Computed values

compound & space group & theory & remark & heat of formation [eV per atom] \\
\hline
Ag2 B1 In1 S4 & I$\bar{4}$ & HSE06 & - & -0.44 \\
ordered VMo$_{0.5}$W$_{0.5}$O$_5$ & P$\bar{4}$ & BEEF-vdW & not the ground state; doubtful: it relaxed to a cell whose proportions differ from the given one's by over 8% & -2.23 \\
PdPt2Bi2 & R-3m & PET-OMat-S (machine-learned potential) & - & -0.21 \\
Mo1 S4 Zn1 & P2/c & r2SCAN+rVV10+SOC & - & -0.53 \\